A Cl atom (in Cl2Zr; bonded to Zr; one of 2 alike) of the adsorbed product of the step O-H* + O-ZrCl3* → (O)2ZrCl2* + HCl (earlier: ZrCl4 binds at O-H and loses Cl as HCl) on amorphous SiO2 with 4.1 OH per nm² (coverage 0.69 per nm²) was studied in PBEsol ΔSCF on r²SCAN+rVV10 geometries (remark: not checked against measurements; one small patch, and a learned potential made the glass; the surface is metastable, as it has a lower form; the product may have lower forms), where its core-level Cl 2p3/2 binding-energy shift (relative to Cl bonded to Zr in gaseous ZrCl4) equals -0.83 eV.
Within r²SCAN ΔSCF on r²SCAN+rVV10 geometries, a Cl atom (bonded to Hf, and to Ti of the surface; one of 3 alike) of intact adsorbed HfCl4 on bare, unpassivated (001) surface of the C54 polymorph of TiSi2 (θ = 0.64 nm⁻²) (remark: not checked against measurements; the thin slab distorts; the surface is metastable, as it has a lower form; partly dissociated, with a bond stretched by over 18%) is found to have a core-level Cl 2p3/2 binding-energy shift (relative to Cl bonded to Hf in gaseous HfCl4, after adding the adsorbate-free surface's work function) of -3.28 eV, an initial-state part of the Cl 2p3/2 shift (relative to Cl bonded to Hf in gaseous HfCl4, after adding the adsorbate-free surface's work function) of -0.89 eV and a final-state (screening) part of the Cl 2p3/2 shift (relative to Cl bonded to Hf in gaseous HfCl4, after adding the adsorbate-free surface's work function) of -2.39 eV.